Simulation summary

Within r²SCAN, the point defect P$_\text{F}$ in cubic calcium difluoride is found to have an off-center displacement of P (charge state +1) of 2.46 Å.